DFT results

r2SCAN+rVV10 run on monoclinic PdGeS3 [C2/m, monoclinic], interchange of one Ge atom and one Pd atom, charge: 0 finished: energy to exchange two nearby atoms = 2.84 eV
HSE06 run on alpha-MnMoO4-type CrVO4 [C2/m], (001) surface, ending in 2 O over Cr (out of CrO) and 2 O, from the bulk band edges finished: electron affinity = 4.55 eV
r2SCAN+rVV10 run on orthorhombic CH3N5OZn [Pbcm, orthorhombic], (100) surface plane, top layer H, then O finished: outer atoms move out from slab middle (H) = 0.04 Å
HSE06 run on alpha-Al2O3, F_O-V_Al complex (remark: the host may rearrange around F_O–v_Al(+2); the host may rearrange around v_Al(+1); v_Al can rearrange into a lower defect) finished: binding energy (positive if they attract) (F_O(+1) + v_Al(+1) → F_O–v_Al(+2)) = 0.79 eV
r²SCAN run on ScHf4N5 [R-3m] finished: calculated band gap = 0.00 eV
r2SCAN with HSE06 band edges run on monoclinic AgNbP2O8 [C2/m, monoclinic], F_O, crystallographic site 4i, (x, y, z) = (0.24, 0, 0.11) (remark: further charges may be stable) finished: unpaired electrons (charge +1) = 0.00, unpaired electrons (charge 0) = 1
HSE06 run on monoclinic ordered Ge0.3125Si0.6875 [Cm, monoclinic], (001) surface plane, top layer a half-occupied layer of Ge, then Ge and Ge, from the bulk band edges finished: electron affinity = 3.82 eV
r2SCAN+rVV10 run on Bi3SbGeTe7 [P-3m1, trigonal], random solid solution finished: volume = 33.1 Å³/atom
r2SCAN+rVV10 with HSE06 band edges run on tetragonal Ga2CuAsTe2 [I-4m2, tetragonal], V_Ga (remark: further charges may be stable) finished: transition level above valence band (-2/-3) = 0.51 eV, transition level below conduction band (-2/-3) = 0.43 eV
r²SCAN run on orthorhombic Ti [Fmmm, orthorhombic], (001) surface plane, top layer Ti, then Ti finished: work function = 4.08 eV [experiment: Ti (P63/mmc): work function 4.33 eV (approximate)]
r2SCAN+rVV10 run on HgGa4As4Se [R3m] finished: nearest neighbours (Ga–Se) = 2.40 Å, nearest neighbours (Ga–As) = 2.45 Å, nearest neighbours (Hg–As) = 2.53 Å
HSE06 run on anhydrite (CaSO4) [Cmcm], C on O's site, site 8f at 0 0.2 0.58 finished: transition level above valence band (-1/-2) = 5.54 eV, transition level below conduction band (-1/-2) = 2.55 eV
r2SCAN+rVV10 run on orthorhombic TeF4 [P2_12_12_1, orthorhombic], (100) surface plane, top layer F, then F (out of TeF), F, Te (out of TeF), F and F finished: surface energy = 0.23 J/m2
r2SCAN+rVV10 with HSE06 band edges run on Al2SiTe [I-42d], interstitial H finished: transition level above valence band (+1/-1) = 0.77 eV, transition level below conduction band (+1/-1) = 0.82 eV
r2SCAN+rVV10 with HSE06 band edges run on Ba2MgAs2 [Cmc21], Co on Mg's site finished: emission width at 300 K (hole capture at charge -1) = 0.28 eV
r2SCAN+U run on trigonal CsFe3Se2O6F6 [P-3m1, trigonal], (0001) surface plane, top layer a half-occupied layer of Cs, then 3 O finished: surface energy = 0.25 J/m2
r²SCAN run on D0a AlCu3, palladium dissolved at low concentration (remark: it replaces Cu; with a chemical potential of -0.07 eV for the replaced atom) finished: heat of solution from its element = -0.85 eV
r²SCAN run on monoclinic ordered MgSiAs1.5P0.5 [C2, monoclinic] finished: energy above hull = 2 meV/atom, cohesive energy = 3.54 eV/atom, density = 3.29 g/cm³
r²SCAN run on β-V2N [P-31m], dilute Sb solute (remark: it replaces V) finished: heat of solution at saturation = 4.55 eV, change of volume = 8.7 Å³ per solute atom
r²SCAN run on orthorhombic Ba3ScCO3F7 [Cmcm, orthorhombic], V_F^{×}, Wyckoff 4c, x = 0, y = 0.89, z = 0.25, fluorine-rich finished: formation energy = 6.55 eV
r²SCAN run on orthorhombic NiTiGe [Pnma, orthorhombic], (100) surface plane, top layer Ti, then Ni finished: surface energy = 2.40 J/m2
r2SCAN with HSE06 band edges run on monazite-type BiPO4, F_O, on the 4e position, fractional coordinates 0.41, 0.2, 0.12 (remark: further charges may be stable) finished: transition level above valence band (+1/-1) = 4.28 eV, transition level below conduction band (+1/-1) = 1.05 eV
r2SCAN+rVV10 with HSE06 band edges run on orthorhombic GaSc3Te6 [Cmc2_1, orthorhombic], Co_Sc, 8b (0.18 0.4 0.11), allowed μi giving the lowest defect E_form finished: formation energy with Fermi level in mid gap = 0.80 eV
r2SCAN+rVV10 run on tetragonal CdTl2GeTe4 [I-42m, tetragonal], (100) surface plane, top layer 2 Te, then Tl2CdGe finished: outer atoms move out from slab middle (Te) = 0.01 Å